Simulation summary

Mg3Cu8In in P3m1 by r2SCAN -> average Bader charge of Mg 1.58 e, average Bader charge of Cu -0.60 e, average Bader charge of In 0.04 e